crystal & space group & system & theory & remark & result \\
\hline
double perovskite GdO$_6$RuSr$_2$ & - & neutral point defect $\mathrm{V_{Ru}}$, 40-site supercell, all Δμ = 0 relative to the elemental phases & PBEsol & not the ground state & defect formation energy 7.80 eV \\
CsUAgSe3 & Cmcm & (110) surface, 4.0 Å film & PBEsol & - & avg. NN distance r$_{NN}$ 2.678 Å; vertical distance between the film's topmost and bottommost nuclei 2.590 Å; minimum atomic pair distance r$_{min}$ 2.475 Å \\
Al$_5$CuIr$_4$ & P4/mmm, no. 123 & - & PBEsol & - & D(E) averaged from about 0.4 eV below to about 0.4 eV above E$_F$ 0.241 states/eV per atom \\
BaIn2O4 & Fd-3m & - & r2SCAN & - & lattice constant a 9.667 Å; density 6.337 g/cm3; avg. NN distance r$_{NN}$ 2.260 Å; average distance from In to its 6 nearest neighbors 2.228 Å \\